First-principles data

## CaZn3RuO6 (R-3c)
SevenNet-l3i5 (machine-learned potential) results
remark: doubtful: the cell and its end members may not have kept one structure
enthalpy of mixing ΔH_mix from the R-3c end members Ca4RuO6 and Zn4RuO6: 78.97 meV/atom